Calculated properties

## a-InGaO (In:Ga = 1:2), O atom (bonded to 1 In and 2 Ga; 2.82 Å from the defect) at an O vacancy holding one H (charge +1; as H on metal; the missing O was bonded to 2 In and 1 Ga; nearest metals Ga at 1.7 Å, In at 2.1 Å, In at 2.3 Å, Ga at 3.4 Å and Ga at 3.5 Å)
LAK on r2SCAN geometries results
remark: such values missed their lab check; a learned potential made the glass
oxygen-17 quadrupolar coupling C_Q: 4.92 MHz

## a-InZnO (In:Zn = 2:1), O atom (bonded to 1 In and 3 Zn at 1.97 to 2.11 Å), defect-free, quenched sample 4
LAK on r2SCAN geometries results
remark: such values missed their lab check; a learned potential made the glass
oxygen-17 quadrupolar coupling C_Q: 2.06 MHz

## amorphous In-Ga-Zn-O (In:Ga:Zn = 1:3:6), O atom (bonded to 2 In and 2 Zn; 2.59 Å from the defect) at an O vacancy holding one H (charge -1; as H on metal; the missing O was bonded to 1 Ga and 3 Zn; nearest metals Ga at 1.8 Å, Zn at 2.0 Å, Zn at 2.0 Å, Zn at 2.6 Å and In at 3.3 Å)
LAK on r2SCAN geometries results
remark: such values missed their lab check; a learned potential made the glass; it may ionize in a larger cell; metals trap two of the electrons, and in HSE06 such forms are almost never as stable as charge +1; the sign means little, as η is near 1
oxygen-17 quadrupolar coupling C_Q: -1.93 MHz

## am-Ga2O3, O atom (bonded to 3 Ga; 3.91 Å from the defect) at an O vacancy (charge +2; the missing O was bonded to 3 Ga; nearest metals Ga at 1.9 Å, Ga at 2.2 Å, Ga at 2.9 Å, Ga at 3.0 Å and Ga at 3.2 Å)
LAK on r2SCAN geometries results
remark: such values missed their lab check; a learned potential made the glass; includes a lasting rearrangement of the glass
oxygen-17 quadrupolar coupling C_Q: 5.48 MHz

## a-InGaO (In:Ga = 1:1), O atom (bonded to 2 In and 2 Ga; to 1 In and 2 Ga without the defect; 3.43 Å from the defect) at interstitial H (charge -1; as a hydroxyl; nearest metals Ga at 2.3 Å, Ga at 2.6 Å, In at 2.6 Å, In at 2.9 Å and Ga at 3.1 Å)
r²SCAN results
remark: such values missed their lab check; a learned potential made the glass; metals trap two of the electrons, and in HSE06 such forms are almost never as stable as charge +1; includes a lasting rearrangement of the glass; the sign means little, as η is near 1
oxygen-17 quadrupolar coupling C_Q: -4.18 MHz
asymmetry parameter of the nuclear quadrupole interaction: 0.97

## a-InGaO (In:Ga = 2:1), O atom (bonded to 4 In at 2.10 to 2.33 Å), defect-free, quenched sample 3
LAK on r2SCAN geometries results
remark: such values missed their lab check; a learned potential made the glass
oxygen-17 quadrupolar coupling C_Q: 2.64 MHz

## amorphous InGaZnO4, O atom (bonded to 2 In and 1 Ga; 3.67 Å from the defect) at interstitial H (charge -1; as a hydroxyl; nearest metals Ga at 2.6 Å, Ga at 2.7 Å, In at 2.9 Å, Ga at 3.0 Å and Ga at 3.4 Å)
r²SCAN results
remark: such values missed their lab check; a learned potential made the glass; metals trap two of the electrons, and in HSE06 such forms are almost never as stable as charge +1; includes a lasting rearrangement of the glass
oxygen-17 quadrupolar coupling C_Q: 5.09 MHz
asymmetry parameter of the nuclear quadrupole interaction: 0.10

## a-InGaO (In:Ga = 3:1), O atom (bonded to 4 In; 3.50 Å from the defect) at an O vacancy holding two H (charge +2; as one H on metal and a hydroxyl; the missing O was bonded to 2 In and 2 Ga; nearest metals Ga at 1.8 Å, In at 2.4 Å, Ga at 2.4 Å, In at 2.4 Å and Ga at 3.4 Å)
HSE06 on r2SCAN geometries results
remark: such values missed their lab check; a learned potential made the glass
oxygen-17 quadrupolar coupling C_Q: 3.81 MHz

## a-InGaO (In:Ga = 1:5), O atom (bonded to 2 In and 1 Ga; 2.59 Å from the defect) at an O vacancy with two H 3.9 and 4.1 Å away (charge 0; as two H on metals; the missing O was bonded to 3 Ga; the metals nearest to the vacant site are Ga at 2.1 Å, Ga at 2.1 Å, Ga at 2.8 Å, Ga at 2.9 Å and Ga at 2.9 Å)
HSE06 on r2SCAN geometries results
remark: such values missed their lab check; a learned potential made the glass; includes a lasting rearrangement of the glass
oxygen-17 quadrupolar coupling C_Q: 5.30 MHz

## amorphous In-Ga-Zn-O (In:Ga:Zn = 2:3:1), O atom (bonded to 2 Ga and 1 Zn; 3.33 Å from the defect) at interstitial H (charge +1; as a hydroxyl; nearest metals Zn at 2.3 Å, Ga at 2.6 Å, In at 2.6 Å, In at 2.7 Å and Ga at 2.9 Å)
LAK on r2SCAN geometries results
remark: such values missed their lab check; a learned potential made the glass
oxygen-17 quadrupolar coupling C_Q: 4.43 MHz

## amorphous In-Ga-Zn-O (In:Ga:Zn = 2:1:2), O atom (bonded to 2 In and 1 Ga; 3.81 Å from the defect) at interstitial H (charge -1; as a hydroxyl; nearest metals Zn at 2.6 Å, Zn at 2.7 Å, In at 2.7 Å, Ga at 3.0 Å and Zn at 3.2 Å)
LAK on r2SCAN geometries results
remark: such values missed their lab check; a learned potential made the glass; it may ionize in a larger cell; metals trap two of the electrons, and in HSE06 such forms are almost never as stable as charge +1; includes a lasting rearrangement of the glass
oxygen-17 quadrupolar coupling C_Q: 4.08 MHz

## a-GaZnO (Ga:Zn = 1:1), O atom (bonded to 1 Ga and 2 Zn; 3.94 Å from the defect) at an O vacancy holding one H (charge -1; as H on metal; the missing O was bonded to 2 Ga and 1 Zn; nearest metals Zn at 1.7 Å, Ga at 1.9 Å, Zn at 2.5 Å, Zn at 3.0 Å and Ga at 3.1 Å)
LAK on r2SCAN geometries results
remark: such values missed their lab check; a learned potential made the glass; metals trap two of the electrons; includes a lasting rearrangement of the glass
oxygen-17 quadrupolar coupling C_Q: 4.31 MHz

## amorphous In-Ga-Zn-O (In:Ga:Zn = 1:4:1), O atom (bonded to 2 Ga and 1 Zn; 3.90 Å from the defect) at an O vacancy holding one H (charge -1; as H on metal; the missing O was bonded to 1 In, 1 Ga and 1 Zn; nearest metals Ga at 1.7 Å, In at 2.0 Å, Zn at 2.2 Å, Ga at 3.2 Å and Ga at 3.7 Å)
HSE06 on r2SCAN geometries results
remark: such values missed their lab check; a learned potential made the glass; metals trap two of the electrons, and in HSE06 such forms are almost never as stable as charge +1
oxygen-17 quadrupolar coupling C_Q: 6.23 MHz

## a-InZnO (In:Zn = 1:3), O atom (bonded to 1 In and 3 Zn; 2.77 Å from the defect) at an O vacancy holding two H (charge 0; as two H on metals; the missing O was bonded to 1 In and 3 Zn; nearest metals In at 2.0 Å, Zn at 2.1 Å, Zn at 2.1 Å, Zn at 2.3 Å and In at 3.3 Å)
HSE06 on r2SCAN geometries results
remark: such values missed their lab check; a learned potential made the glass
oxygen-17 quadrupolar coupling C_Q: 4.89 MHz

## amorphous In-Ga-Zn-O (In:Ga:Zn = 1:3:2), O atom (bonded to 1 Ga and 2 Zn; 2.60 Å from the defect) at interstitial H (charge -1; as a hydroxyl; nearest metals Ga at 2.4 Å, Ga at 2.7 Å, Ga at 2.7 Å, Zn at 2.7 Å and Zn at 2.7 Å)
r²SCAN results
remark: such values missed their lab check; a learned potential made the glass; metals trap two of the electrons, and in HSE06 such forms are almost never as stable as charge +1; includes a lasting rearrangement of the glass
oxygen-17 quadrupolar coupling C_Q: 4.90 MHz
asymmetry parameter of the nuclear quadrupole interaction: 0.44

## amorphous In-Ga-Zn-O (In:Ga:Zn = 3:2:1), O atom (bonded to 2 In and 1 Ga at 1.90 to 2.13 Å), defect-free, quenched sample 5
LAK on r2SCAN geometries results
remark: such values missed their lab check; a learned potential made the glass
oxygen-17 quadrupolar coupling C_Q: 4.82 MHz

## amorphous In-Ga-Zn oxide (In:Ga:Zn = 3:1:1), O atom (bonded to 4 In; 3.53 Å from the defect) at interstitial H (charge +1; as a hydroxyl; nearest metals In at 2.5 Å, Ga at 2.6 Å, In at 2.7 Å, In at 2.7 Å and In at 2.7 Å)
r²SCAN results
remark: such values missed their lab check; a learned potential made the glass
oxygen-17 quadrupolar coupling C_Q: -2.88 MHz
asymmetry parameter of the nuclear quadrupole interaction: 0.81

## amorphous Ga-Zn oxide (Ga:Zn = 5:1), O atom (bonded to 3 Ga; 3.80 Å from the defect) at an O vacancy with one H 3.9 Å away (charge -1; as H on metal; the missing O was bonded to 2 Ga and 2 Zn; the metals nearest to the vacant site are Ga at 1.4 Å, Ga at 1.7 Å, Ga at 2.1 Å, Ga at 3.0 Å and Ga at 3.6 Å)
LAK on r2SCAN geometries results
remark: such values missed their lab check; a learned potential made the glass; metals trap two of the electrons
oxygen-17 quadrupolar coupling C_Q: 5.56 MHz

## amorphous Ga-Zn oxide (Ga:Zn = 2:1), O atom (bonded to 2 Ga and 1 Zn; 2.85 Å from the defect) at an O vacancy holding one H (charge +1; as H on metal; the missing O was bonded to 3 Ga; nearest metals Ga at 1.8 Å, Ga at 1.9 Å, Ga at 2.8 Å, Ga at 3.5 Å and Ga at 3.7 Å)
HSE06 on r2SCAN geometries results
remark: such values missed their lab check; a learned potential made the glass; includes a lasting rearrangement of the glass
oxygen-17 quadrupolar coupling C_Q: 6.13 MHz

## amorphous In-Ga-Zn-O (In:Ga:Zn = 5:1:6), O atom (bonded to 3 In and 1 Zn at 2.06 to 2.36 Å), defect-free, quenched sample 6
LAK on r2SCAN geometries results
remark: such values missed their lab check; a learned potential made the glass
oxygen-17 quadrupolar coupling C_Q: 3.47 MHz

## a-InZnO (In:Zn = 5:1), O atom (bonded to 2 In and 1 Zn at 1.95 to 2.09 Å), defect-free, quenched sample 5
r2SCAN with semicore states results
remark: such values missed their lab check; a learned potential made the glass
oxygen-17 quadrupolar coupling C_Q: 4.47 MHz

## amorphous In-Ga-Zn-O (In:Ga:Zn = 4:1:1), O atom (neighbours Ga at 1.83 Å (which has 4 O), In at 2.05 Å (5 O), In at 2.14 Å (5 O); 2.46 Å from the defect) at an O vacancy holding one H (charge +1; as H on metal; the missing O was bonded to 2 In and 1 Ga; nearest metals Ga at 1.7 Å, In at 2.4 Å, In at 2.6 Å, In at 3.3 Å and In at 3.6 Å)
HSE06 on r2SCAN geometries results
remark: such values missed their lab check; a learned potential made the glass
oxygen-17 quadrupolar coupling C_Q: 5.23 MHz
asymmetry parameter of the nuclear quadrupole interaction: 0.31

## amorphous In-Ga-Zn-O (In:Ga:Zn = 2:1:3), O atom (bonded to 1 In and 3 Zn; to 2 In and 2 Zn without the defect; 3.02 Å from the defect) at an O vacancy (charge +2; the missing O was bonded to 1 Ga and 3 Zn; nearest metals Zn at 2.3 Å, Zn at 2.4 Å, Zn at 2.6 Å, Ga at 3.0 Å and Zn at 3.4 Å)
LAK on r2SCAN geometries results
remark: such values missed their lab check; a learned potential made the glass
oxygen-17 quadrupolar coupling C_Q: 2.11 MHz

## a-InZnO (In:Zn = 1:5), O atom (bonded to 4 Zn at 1.84 to 2.21 Å), defect-free, quenched sample 6
LAK on r2SCAN geometries results
remark: such values missed their lab check; a learned potential made the glass
oxygen-17 quadrupolar coupling C_Q: 2.85 MHz

## amorphous In-Ga-Zn-O (In:Ga:Zn = 1:1:2), O atom (of a hydroxyl; neighbours Zn at 2.01 Å (which has 4 O), Zn at 2.02 Å (4 O), Zn at 2.03 Å (3 O); H at 0.987 Å; 0.99 Å from the defect) at interstitial H (charge -1; as a hydroxyl; nearest metals Zn at 2.4 Å, Zn at 2.4 Å, Zn at 2.5 Å, Zn at 2.8 Å and In at 2.9 Å)
r²SCAN results
remark: such values missed their lab check; a learned potential made the glass; it may ionize in a larger cell; metals trap two of the electrons, and in HSE06 such forms are almost never as stable as charge +1; includes a lasting rearrangement of the glass
oxygen-17 quadrupolar coupling C_Q: -5.25 MHz
asymmetry parameter of the nuclear quadrupole interaction: 0.13

## amorphous In-Ga-Zn oxide (In:Ga:Zn = 1:1:4), O atom (bonded to 1 In and 2 Zn; to 1 In and 3 Zn without the defect; 3.02 Å from the defect) at interstitial H (charge +1; as a hydroxyl; nearest metals Zn at 2.4 Å, Zn at 2.4 Å, Zn at 2.5 Å, Zn at 2.7 Å and In at 2.7 Å)
LAK on r2SCAN geometries results
remark: such values missed their lab check; a learned potential made the glass; the sign means little, as η is near 1
oxygen-17 quadrupolar coupling C_Q: 2.61 MHz

## amorphous In-Ga-Zn oxide (In:Ga:Zn = 10:1:1), O atom (bonded to 3 In; 3.79 Å from the defect) at interstitial H (charge +1; as a hydroxyl; nearest metals In at 2.5 Å, In at 2.6 Å, In at 2.6 Å, In at 2.7 Å and In at 3.2 Å)
r²SCAN results
remark: such values missed their lab check; a learned potential made the glass
oxygen-17 quadrupolar coupling C_Q: 5.28 MHz
asymmetry parameter of the nuclear quadrupole interaction: 0.67

## a-GaZnO (Ga:Zn = 1:2), O atom (bonded to 1 Ga and 3 Zn; 2.75 Å from the defect) at an O vacancy holding one H (charge -1; as H on metal; the missing O was bonded to 4 Zn; nearest metals Zn at 1.8 Å, Zn at 1.8 Å, Zn at 2.0 Å, Zn at 2.2 Å and Ga at 3.1 Å)
HSE06 on r2SCAN geometries results
remark: such values missed their lab check; a learned potential made the glass; it may ionize in a larger cell; metals trap two of the electrons, and in HSE06 such forms are almost never as stable as charge +1
oxygen-17 quadrupolar coupling C_Q: -3.10 MHz

## amorphous In-Ga-Zn-O (In:Ga:Zn = 1:2:1), O atom (bonded to 1 In, 2 Ga and 1 Zn; 3.51 Å from the defect) at an O vacancy holding one H (charge +1; as H on metal; the missing O was bonded to 1 In and 2 Zn; nearest metals Zn at 1.9 Å, In at 1.9 Å, Zn at 1.9 Å, Ga at 3.5 Å and Ga at 3.7 Å)
LAK on r2SCAN geometries results
remark: such values missed their lab check; a learned potential made the glass; includes a lasting rearrangement of the glass
oxygen-17 quadrupolar coupling C_Q: -1.94 MHz